Calculated properties

The V$_{\mathrm{As}}$–H$_{\mathrm{i}}$ pair in zinc-blende aluminum arsenide (F-43m) (most favourable atomic arrangement for each defect charge) was studied in HSE06 (remark: it may have changed its form; not checked against measurements), where its formation energy relative to the unstrained crystal at +2% biaxial strain in the (001) plane, most stable orientation, defect charge -1, Fermi energy at the valence band edge equals -60 meV.
Within HSE06, a Zn substitutional on B in BN (F-43m, cubic) (in its lowest form at each charge) (remark: a charge isn't stable at this strain; not checked against measurements) is found to have a formation energy relative to the unstrained crystal at +2% biaxial strain in the (001) plane, most stable orientation, defect charge +1, Fermi energy at the valence band edge of -648 meV.
Within HSE06, the C$_{\mathrm{i}}$–H$_{\mathrm{i}}$ pair in c-silicon (most favourable atomic arrangement for each defect charge) (remark: a charge isn't stable at this strain) is found to have a formation energy relative to the unstrained crystal at +2% biaxial strain in the (001) plane, most stable orientation, defect charge -1, Fermi energy at the valence band edge of -462 meV.
Within HSE06, Cr on Si's site in 3C-SiC (F-43m) (in its lowest form at each charge) (remark: a charge isn't stable at this strain; not checked against measurements) is found to have a formation energy relative to the unstrained crystal at +2% biaxial strain in the (001) plane, most stable orientation, defect charge +1, Fermi energy at the valence band edge of 79 meV.
Mn on Ge's site in diamond-cubic Ge (Fd-3m) (in its lowest form at each charge) was studied in HSE06 (remark: a charge isn't stable at this strain), where its E$_f$(ε) − E$_f$(0) for charge state q = 0, biaxial strain ε = +2% in the (001) plane, most favorable orientation equals -160 meV.